compound & system & functional & remark & result \\
\hline
bare Mo(110) slab & reaction Ru(EtCp)2 → Ru(EtCp)* + EtCp* (Ru(EtCp)2 = bis(ethylcyclopentadienyl)ruthenium) at a full inhibitor layer of 3-hexyne (bound by hexyne → C6H9* + ½ H2; 3.3 per nm²), less one molecule per cell,, 1.54 nm² periodic slab model & r2SCAN+rVV10 & not checked against measurements; a spectator ligand has slipped on or left its metal; the inhibitors move aside, over an unknown barrier & reaction energy before product desorption, relative to the separated reactants 0.73 eV \\
O-transfer step from adsorbed CH2CHCH2O to the Ru(0001) surface, CH2CHCH2O* → CH2CHCH2* + O* & - & RPBE//rev-vdW-DF2 & not checked against measurements & ΔE_rxn (species adsorbed separately) -0.82 eV \\